{"formula": "AsSb2SeY4", "sg": "P2/m", "xc": "r²SCAN+rVV10", "electronic density of states N(EF) with SO coupling [per eV per atom]": 0.23}
{"formula": "AuIrY2", "sg": "P4/mmm", "xc": "r2SCAN", "electronic density of states N(EF) with SO coupling [per eV per atom]": 0.55}